Computed values

compound; space group; functional; result
TaRu2; I4/mmm; PBEsol; "resistivity–mean free path product in the basal plane 6.608 10⁻¹⁶ Ω m²; ρ × λ parallel to the c axis 16.80 10⁻¹⁶ Ω m²"
PtCu2Ag; I-4m2, tetragonal; PBEsol; "resistivity–mean free path product in the basal plane 9.575 10⁻¹⁶ Ω m²; ρ × λ parallel to the c axis 9.146 10⁻¹⁶ Ω m²; Hill-averaged Poisson ratio 0.406"
CdAgCa2; P4/mmm, tetragonal; PBEsol; "resistivity–mean free path product in the basal plane 10.45 10⁻¹⁶ Ω m²; ρ × λ parallel to the c axis 10.27 10⁻¹⁶ Ω m²; Hill-averaged Poisson ratio 0.295; aggregate compressional wave velocity VP 3.601 km s⁻¹; polycrystalline transverse sound velocity 1.941 km s⁻¹; elastic Debye temperature θD 219.4 K"
SnV; I4/mmm, tetragonal; r²SCAN; "resistivity–mean free path product in the basal plane 11.01 10⁻¹⁶ Ω m²; ρ × λ parallel to the c axis 58.23 10⁻¹⁶ Ω m²"
Nb2TiCN2; P-3m1, trigonal; PBEsol; "resistivity–mean free path product in the basal plane 6.494 10⁻¹⁶ Ω m²; ρ × λ parallel to the c axis 6.636 10⁻¹⁶ Ω m²; Hill-averaged Poisson ratio 0.242; aggregate compressional wave velocity VP 8.810 km s⁻¹; polycrystalline transverse sound velocity 5.137 km s⁻¹; elastic Debye temperature θD 779.6 K"
Zn2SrBa2; P-3m1, trigonal; PBEsol; "resistivity–mean free path product in the basal plane 17.50 10⁻¹⁶ Ω m²; ρ × λ parallel to the c axis 16.16 10⁻¹⁶ Ω m²; Hill-averaged Poisson ratio 0.269; aggregate compressional wave velocity VP 2.579 km s⁻¹; polycrystalline transverse sound velocity 1.450 km s⁻¹; elastic Debye temperature θD 145.4 K"
PtRuW2; I4/mmm, tetragonal; r²SCAN; "resistivity–mean free path product in the basal plane 8.602 10⁻¹⁶ Ω m²; ρ × λ parallel to the c axis 11.51 10⁻¹⁶ Ω m²"
GaLu2Te; R-3m, rhombohedral; r²SCAN; "resistivity–mean free path product in the basal plane 16.88 10⁻¹⁶ Ω m²; ρ × λ parallel to the c axis 82.37 10⁻¹⁶ Ω m²"
Au3Ba2; R-3m, rhombohedral; PBEsol; "resistivity–mean free path product in the basal plane 21.01 10⁻¹⁶ Ω m²; ρ × λ parallel to the c axis 22.92 10⁻¹⁶ Ω m²; Hill-averaged Poisson ratio 0.338; aggregate compressional wave velocity VP 2.519 km s⁻¹; polycrystalline transverse sound velocity 1.248 km s⁻¹; elastic Debye temperature θD 133.6 K"
CuZrHf2N; P4/mmm, tetragonal; PBEsol; "resistivity–mean free path product in the basal plane 14.59 10⁻¹⁶ Ω m²; ρ × λ parallel to the c axis 12.93 10⁻¹⁶ Ω m²; Hill-averaged Poisson ratio 0.266; aggregate compressional wave velocity VP 5.222 km s⁻¹; polycrystalline transverse sound velocity 2.949 km s⁻¹; elastic Debye temperature θD 384.7 K"
SnVTi2; P4/mmm, tetragonal; r²SCAN; "resistivity–mean free path product in the basal plane 14.05 10⁻¹⁶ Ω m²; ρ × λ parallel to the c axis 11.14 10⁻¹⁶ Ω m²"
AgHf3; P4/mmm, tetragonal; PBEsol; "resistivity–mean free path product in the basal plane 13.75 10⁻¹⁶ Ω m²; ρ × λ parallel to the c axis 24.22 10⁻¹⁶ Ω m²; Hill-averaged Poisson ratio 0.300; aggregate compressional wave velocity VP 3.824 km s⁻¹; polycrystalline transverse sound velocity 2.042 km s⁻¹; elastic Debye temperature θD 249.6 K"